- Sc2Ir [Fd-3m], r2SCAN structure: r2SCAN + spin-orbit coupling + Boltzmann transport with a constant mean free path (remark: not checked against measurements) orbital MR (B ⊥ I, Bλ = 100 T nm, three-axis average) 2.4 %, orbital MR (B ⊥ I, Bλ = 1000 T nm, three-axis average) 72 %, longitudinal orbital MR (three-axis average, field × mean free path = 100 T nm) 0.95 %, longitudinal orbital MR (three-axis average, field × mean free path = 1000 T nm) 17 %
- tetragonal HfCd [#129], r²SCAN geometry: PBEsol + Boltzmann transport with a constant mean free path (remark: not checked against measurements) orbital MR (B ⊥ I, Bλ = 100 T nm, three-axis average) 1.0 %, orbital MR (B ⊥ I, Bλ = 1000 T nm, three-axis average) 41 %, longitudinal orbital MR (three-axis average, field × mean free path = 100 T nm) 0.57 %, longitudinal orbital MR (three-axis average, field × mean free path = 1000 T nm) 17 %
- rock-salt scandium monoselenide, r²SCAN geometry: LAK + Boltzmann transport with a constant mean free path (remark: not checked against measurements; the lattice has imaginary phonons at 295 K in one or more functionals) orbital MR (B ⊥ I, Bλ = 100 T nm, three-axis average) 0.68 %, orbital MR (B ⊥ I, Bλ = 1000 T nm, three-axis average) 12 %, longitudinal orbital MR (three-axis average, field × mean free path = 100 T nm) 0.43 %, longitudinal orbital MR (three-axis average, field × mean free path = 1000 T nm) 3.4 %
- hexagonal MgNi3B2 [#181], r²SCAN geometry: LAK + Boltzmann transport with a constant mean free path (remark: not checked against measurements) orbital MR (B ⊥ I, Bλ = 100 T nm, three-axis average) 1.9 %, orbital MR (B ⊥ I, Bλ = 1000 T nm, three-axis average) 62 %, longitudinal orbital MR (three-axis average, field × mean free path = 100 T nm) 0.75 %, longitudinal orbital MR (three-axis average, field × mean free path = 1000 T nm) 20 %
- Rh5Si3 [Pbam], r2SCAN structure, axes c < a < b: r2SCAN + spin-orbit coupling + Boltzmann transport with a constant mean free path (remark: not checked against measurements) orbital MR (B ⊥ I, Bλ = 100 T nm, three-axis average) 2.5 %, orbital MR (B ⊥ I, Bλ = 1000 T nm, three-axis average) 67 %, longitudinal orbital MR (three-axis average, field × mean free path = 100 T nm) 0.98 %, longitudinal orbital MR (three-axis average, field × mean free path = 1000 T nm) 20 %
- cubic cesium [#225], r²SCAN geometry: LAK + Boltzmann transport with a constant mean free path (remark: not checked against measurements) orbital MR (B ⊥ I, Bλ = 100 T nm, three-axis average) 0.025 %, orbital MR (B ⊥ I, Bλ = 1000 T nm, three-axis average) 0.70 %, longitudinal orbital MR (three-axis average, field × mean free path = 100 T nm) 0.031 %, longitudinal orbital MR (three-axis average, field × mean free path = 1000 T nm) 0.81 %
- tetragonal lutetium nickel borocarbide [#139], r²SCAN geometry: HSE06 + Boltzmann transport with a constant mean free path (remark: not checked against measurements) orbital MR (B ⊥ I, Bλ = 100 T nm, three-axis average) 1.2 %, orbital MR (B ⊥ I, Bλ = 1000 T nm, three-axis average) 28 %, longitudinal orbital MR (three-axis average, field × mean free path = 100 T nm) 0.56 %, longitudinal orbital MR (three-axis average, field × mean free path = 1000 T nm) 15 %
- Li2AgSn2 [I41/amd], r2SCAN structure: r2SCAN + Boltzmann transport with a constant mean free path (remark: not checked against measurements) orbital MR (B ⊥ I, Bλ = 100 T nm, three-axis average) 1.9 %, orbital MR (B ⊥ I, Bλ = 1000 T nm, three-axis average) 47 %, longitudinal orbital MR (three-axis average, field × mean free path = 100 T nm) 0.72 %, longitudinal orbital MR (three-axis average, field × mean free path = 1000 T nm) 11 %
- CaAuGa [Pnma], r2SCAN structure, axes b < a < c: r2SCAN + Boltzmann transport with a constant mean free path (remark: not checked against measurements) orbital MR (B ⊥ I, Bλ = 100 T nm, three-axis average) 2.7 %, orbital MR (B ⊥ I, Bλ = 1000 T nm, three-axis average) 51 %, longitudinal orbital MR (three-axis average, field × mean free path = 100 T nm) 1.2 %, longitudinal orbital MR (three-axis average, field × mean free path = 1000 T nm) 22 %
- orthorhombic Sc3RhC4 [#71], r2SCAN-relaxed structure, a < b < c: PBEsol + Boltzmann transport with a constant mean free path (remark: not checked against measurements; the lattice has imaginary phonons at 295 K in one or more functionals) orbital MR (B ⊥ I, Bλ = 100 T nm, three-axis average) 0.82 %, orbital MR (B ⊥ I, Bλ = 1000 T nm, three-axis average) 31 %, longitudinal orbital MR (three-axis average, field × mean free path = 100 T nm) 0.24 %, longitudinal orbital MR (three-axis average, field × mean free path = 1000 T nm) 5.2 %
- CaZn2Ge2 [I4/mmm], r2SCAN structure: r2SCAN + Boltzmann transport with a constant mean free path (remark: not checked against measurements) orbital MR (B ⊥ I, Bλ = 100 T nm, three-axis average) 3.0 %, orbital MR (B ⊥ I, Bλ = 1000 T nm, three-axis average) 73 %, longitudinal orbital MR (three-axis average, field × mean free path = 100 T nm) 1.5 %, longitudinal orbital MR (three-axis average, field × mean free path = 1000 T nm) 18 %
- inverse perovskite Ba3PbO [Pm-3m], r2SCAN structure: r2SCAN + Boltzmann transport with a constant mean free path (remark: not checked against measurements; without dispersion, so weakly bound layers or chains may lie too far apart; its Fermi surface is small, so slight doping could change this greatly; it has a gap, or nearly one, in some functional, so may be no metal) orbital MR (B ⊥ I, Bλ = 100 T nm, three-axis average) 19 %, orbital MR (B ⊥ I, Bλ = 1000 T nm, three-axis average) 470 %, longitudinal orbital MR (three-axis average, field × mean free path = 100 T nm) 3.3 %, longitudinal orbital MR (three-axis average, field × mean free path = 1000 T nm) 15 %
- tetragonal Pt3Sb [#139], r²SCAN geometry: r2SCAN + spin-orbit coupling + Boltzmann transport with a constant mean free path (remark: not checked against measurements) orbital MR (B ⊥ I, Bλ = 100 T nm, three-axis average) 1.2 %, orbital MR (B ⊥ I, Bλ = 1000 T nm, three-axis average) 53 %, longitudinal orbital MR (three-axis average, field × mean free path = 100 T nm) 0.19 %, longitudinal orbital MR (three-axis average, field × mean free path = 1000 T nm) 4.2 %
- NbNiP2 [Pnma], r2SCAN structure, axes b < a < c: r2SCAN + Boltzmann transport with a constant mean free path (remark: not checked against measurements) orbital MR (B ⊥ I, Bλ = 100 T nm, three-axis average) 2.2 %, orbital MR (B ⊥ I, Bλ = 1000 T nm, three-axis average) 58 %, longitudinal orbital MR (three-axis average, field × mean free path = 100 T nm) 0.88 %, longitudinal orbital MR (three-axis average, field × mean free path = 1000 T nm) 21 %
- L12 Pt3Ag, r²SCAN geometry: HSE06 + Boltzmann transport with a constant mean free path (remark: not checked against measurements) orbital MR (B ⊥ I, Bλ = 100 T nm, three-axis average) 2.5 %, orbital MR (B ⊥ I, Bλ = 1000 T nm, three-axis average) 54 %, longitudinal orbital MR (three-axis average, field × mean free path = 100 T nm) 1.1 %, longitudinal orbital MR (three-axis average, field × mean free path = 1000 T nm) 19 %
- hexagonal Zr5AlSb3 [#193], r²SCAN geometry: r2SCAN + Boltzmann transport with a constant mean free path (remark: not checked against measurements) orbital MR (B ⊥ I, Bλ = 100 T nm, three-axis average) 5.6 %, orbital MR (B ⊥ I, Bλ = 1000 T nm, three-axis average) 110 %, longitudinal orbital MR (three-axis average, field × mean free path = 100 T nm) 2.7 %, longitudinal orbital MR (three-axis average, field × mean free path = 1000 T nm) 27 %